DFT results

amorphous InGaZnO4, O atom (bonded to 2 In and 1 Ga; 2.89 Å from the defect) at an O vacancy holding one H (charge +1; as H on metal; the missing O was bonded to 2 Ga and 1 Zn; nearest metals Ga at 1.8 Å, Zn at 2.0 Å, Ga at 2.8 Å, In at 2.9 Å and In at 3.4 Å) by r2SCAN (remark: not checked against measurements; a learned potential made the glass; includes a lasting rearrangement of the glass; without the cell's charged background, about 0.2 eV higher per unit of positive charge; with the core hole its sign may differ) => initial-state O 1s binding-energy shift (relative to its element's mean in the defect-free film) -0.48 eV, initial-state O 1s binding-energy shift (relative to the same atom without the defect) 0.04 eV